1. PbGeBr4 (C2/m): PBE Br-site bond distance averaged over the first neighbor shell 3.304 Å